DFT results

compound & symmetry & theory & remark & energy relative to the C2 order with 33% unlike pairs [meV/atom] \\
\hline
TeSe5 & P2 & MS2 & doubtful: it includes the strain energy of another functional's geometry & -5.981 \\